Simulation summary

Formula  Space group  Case  Method  Remark  Result
anti-ThCr2Si2-type BiEr₂O₂  -  -  DFT-PBEsol  -  total magnetic moment per atom 1.13 μB per atom
ZrPtSe3Te  P3m1  -  DFT-r2SCAN  -  calculated E_g 0.00 eV
NiCoIr₁₀  I4/mmm  -  PBEsol+SOC  -  total magnetic moment per atom 0.17 μB per atom
InSc₂Te  R3m  on the lattice of Sc2InSe  DFT-HSE06  -  average DOS within approximately ±0.2 eV of the Fermi level 0.502 states/eV per atom
ZrSrP₂O₈  C2/m  -  DFT-r2SCAN  -  ΔE_f -3.06 eV atom⁻¹
CoFe₂  I4/mmm  at 8 GPa  MEAM (force field)  -  volume 11.2 Å³/atom
AlGa₂P₂As  P3̄m1  -  GFN1-xTB (tight binding)  -  softest optical mode frequency at q = 0 (negative if unstable) 62.12 cm⁻¹
Pb₃Sn₂Se₆  C2  -  DFT-HSE06  -  calculated E_g 0.61 eV
HfIrAu2  P4/mmm  -  DFT-PBEsol  -  ρ_0λ averaged over transport directions 13.23 10⁻¹⁶ Ω m²; bulk resistivity × MFP, basal plane 10.41 10⁻¹⁶ Ω m²; c-axis resistivity–mean free path product 28.88 10⁻¹⁶ Ω m²; polycrystalline Poisson's ratio ν (Hill average) 0.364; longitudinal wave velocity of the polycrystalline aggregate 3.985 km/s; polycrystalline transverse sound velocity 1.842 km/s
RhRuZrMg  P4mm  -  DFT-PBEsol  -  average DOS within approximately ±0.2 eV of the Fermi level 0.423 states/eV per atom; mean Fermi velocity ⟨v_F⟩ 5.338 10⁵ m/s; VRH shear modulus G 71.64 GPa; Young's modulus (Voigt–Reuss–Hill average) 186.1 GPa; C11 272.2 GPa; C12 114.7 GPa
PbB2ZrSO5  P1  -  AM05  doubtful: it includes the strain energy of another functional's geometry  mixing enthalpy with respect to R3̄ PbB₂ZrO₆ and R3̄ PbB₂ZrS₆ 0.255 meV/atom
Hf₄Si₂AsPTe₄  I4̄2m  -  rev-vdW-DF2  -  average DOS within approximately ±0.4 eV of the Fermi level 0.243 states/eV per atom
CuAsS₂  Pnma  -  DFT-r2SCAN  -  m_e* 0.42 m0
HgPb₂STe₂  Imm2  -  DFT-HSE06  -  ΔE_f -0.28 eV atom⁻¹
BiNi₄Mn₄Sb₃  P4̄3m  -  AM05  doubtful  spin polarization near the Fermi level 56.96 %
Ba2MgCdZn2Se6  C2/m  -  DFT-HSE06  -  calculated minimum direct band gap 2.866 eV